{"formula": "clean m-HfO2(001)", "case": "F atom (bonded to Mo; F-Mo 1.84 Å) of intact adsorbed MoF6, coverage 0.95 per nm²", "xc": "r2SCAN ΔSCF on r2SCAN+rVV10 geometries", "remark": "not checked against measurements; the surface is metastable, as it has a lower form; partly dissociated, with a bond stretched by over 18%; at best metastable, as a reacted form is lower; a bond of the surface opens; less sure, as electrons probably drifted into a level that the hole pulls down", "EB(F 1s) − EB(F 1s, F bonded to Mo in MoF6 gas) [eV]": -2.56, "final-state component ΔE_final of the F 1s shift from F bonded to Mo in MoF6 gas [eV]": -1.49}